Calculated properties

Dy3CdO2(BH4)2Br4F (P3) was studied in r2SCAN+rVV10, where its enthalpy of formation equals -1.51 eV/atom.
Within HSE06 hybrid DFT, Be4TeS3 (Pmc21) is found to have an enthalpy of formation of -0.95 eV/atom.
V_Mn^{0} in MnRhAl2 (I4/mmm) was studied in r2SCAN meta-GGA, where its change in net spin moment caused by a single vacancy equals 3.61 μ_B.
The (102) surface of AcCuAs2 (P21/m) was studied in r2SCAN+rVV10, where its γ_surf equals 0.96 J/m2.
Within r2SCAN+rVV10, Nb3O7F (Cmmm) is found to have a volume of 12.0 A^3/atom.
Within r2SCAN+rVV10, CdZn2Be2S5 (P21) is found to have a magnetic moment of 0.00 μB/atom.
Within r2SCAN meta-GGA, SrGa2SeS3 (Fddd) is found to have a theoretical density of 3.90 g/cm³, a formation energy ΔEcp relative to the most competing phases of 0 meV/atom and a cohesion energy of 4.02 eV/atom.
Si6Se (Cmcm) was studied in HSE06 hybrid DFT, where its calculated electronic band gap equals 0.63 eV.
The (001) surface of Sr32O31 (P2/m) was studied in RPBE, where its DFT-RPBE adsorption energy E_ads of C equals 4.87 eV.
Within r2SCAN meta-GGA, the (012) surface of Ba2YCu3O7 (Pmmm) is found to have an electron work function of 4.68 eV. When Ba2YCu3O7 (Pmmm) is measured, the work function is 6.1 eV (approximate).
Within r2SCAN meta-GGA, CuGaSi2O6 (C2/c) is found to have an incompressibility of 32 GPa.
Within r2SCAN+U, HfTi3O8 (P-4m2) is found to have a volume of 12.1 A^3/atom.
Within HSE06 hybrid DFT, In2Hf3O9 (C2) is found to have a calculated lowest direct bandgap of 4.60 eV.
LuAl3S6 (R3m) was studied in HSE06+D3, where its calculated electronic band gap equals 2.48 eV.
Within r2SCAN meta-GGA, SrLaCuSe3 (Pnma) is found to have a volume of 25.3 A^3/atom.
Within r2SCAN+rVV10, the (100) surface of TeClF5 (P1) is found to have a γ_surf of 0.09 J/m2.
Pd(SeO3)2 (P-3) was studied in r2SCAN+rVV10, where its volume equals 12.9 A^3/atom.
A neutral Rh vacancy in Gd5Rh11 (P3m1) (Rh-rich) was studied in r2SCAN meta-GGA, where its defect formation enthalpy ΔHf equals 0.39 eV.
Ni2Ir3Zn3 (Amm2) was studied in r2SCAN meta-GGA (remark: the magnetic order is undecided), where its maximum on-site magnetic moment equals 0.29 μ_B, its Js equals 0.07 T, its magnitude of the spin polarization at the Fermi level equals 6 % and its energy gain of the FM state over the most stable alternative spin configuration equals 1 meV per magnetic atom.
Cs5Y6CuSe12 (P321) was studied in r2SCAN+rVV10, where its theoretical density equals 4.81 g/cm³, its formation energy ΔEcp relative to the most competing phases equals 21 meV/atom and its cohesion energy equals 4.70 eV/atom.
Within r2SCAN meta-GGA, ZrAs2 (Pnma) is found to have an incompressibility of 117 GPa.
Within r2SCAN+rVV10, BaLa2Ga3Al2 (R-3m) is found to have a magnetic moment of 0.00 μB/atom.
NaTl2Cd(PO4)3 (C2/c) was studied in HSE06 hybrid DFT, where its calculated electronic band gap equals 3.33 eV.
Sc2ZrSiO4(AsO4)2 (Imma) was studied in r2SCAN meta-GGA, where its enthalpy of formation equals -2.76 eV/atom.